compound & symmetry & theory & result \\
\hline
KP2N3F2 & P-6 & DFT (r2SCAN) & density 2.45 g/cm³; cohesive energy 4.37 eV/atom \\
AcTh2 & I4/mmm, no. 139 & DFT (PBEsol) & density 11.45 g/cm³; states at Fermi level 1.62 per eV per atom \\